Simulation summary

- Hf3ScZn2Al6 (space group R3m): HSE06 (remark: doubtful: it includes the strain energy of another functional's geometry) enthalpy of formation -0.47 eV per atom
- SrAgF4 (space group I4/mcm): SevenNet-l3i5 (machine-learned potential) enthalpy of formation -2.59 eV per atom
- CoNi2Cu5 (space group R3m, no. 160): r²SCAN enthalpy of formation 0.03 eV per atom
- Zr8Zn4InGa3 (space group Immm, no. 71): r²SCAN (remark: doubtful: it includes the strain energy of another functional's geometry) enthalpy of formation -0.42 eV per atom